DFT results

- In5Bi3 in I4/mcm, No. 140: r2SCAN+rVV10 shortest In–Bi distance 3.18 Å
- Rb4Ag2SbP in Amm2, No. 38: r2SCAN+rVV10 hole effective mass along the c axis 2.2 m_e, effective hole mass parallel to a 4.1 m_e, hole effective mass along [010] 7.0 m_e